With r2SCAN+rVV10, we obtain for P4/nmm CaHBr(001) on I-42d AgInTe2(110) a work of separation (WoS) of 0.16 J/m^2, a shortest film–substrate distance of 3.64 Å and an interface dipole barrier of -0.02 eV.
With r2SCAN+rVV10, we obtain for P42/mnm SnO2(101) on I41/amd HfSiO4(110) a work of separation (WoS) of 2.18 J/m^2, a shortest film–substrate distance of 1.65 Å and an interface dipole barrier of -0.50 eV.